{"compound": "clean Cu(111) compared with amorphous SiO2 with an OH density of 4.1 nm⁻²", "system": "initial uptake of tetraisopropoxohafnium after the inhibitor (dimethylamino)trimethylsilane (100 Pa; a layer with a one-molecule gap in each cell wherever it stays), p_precursor = 10 Pa", "method": "transition-state theory on rev-vdW-DF2//r²SCAN+rVV10 (no better than guessing on published processes)", "remark": "this method missed its lab check on sticking probabilities; first steps on ideal surfaces, not a film's selectivity; one patch of a glass that a learned potential made; the limits are for a further step that takes 1 s or no time; the slab has a lower form; this approach missed its lab check on selectivity; uptake on Cu(111) may be too high; uptake on SiO2 is rough", "lower bound on log10 of the ratio of uptake rates, Cu(111) to SiO2, at 150 °C": 0.7, "lower bound on log10 of the ratio of uptake rates, Cu(111) to SiO2, at 250 °C": 0.7, "upper bound of log_10(r_Cu(111)/r_SiO2), r = uptake rate, at 150 °C": 3.4, "upper bound of log_10(r_Cu(111)/r_SiO2), r = uptake rate, at 250 °C": 3.9}